Computed values

DFT-HSE06 gives manganese cobalt indium nitride (MnCo₂InN) (#123) (uniaxial [001] strain of +1.6%, laterally clamped) a calculated band gap of 0.00 eV.
DFT-HSE06 gives intermetallic Pd₇Sn₃ (#12) ((001) in-plane biaxial strain of +1%) a calculated band gap of 0.00 eV.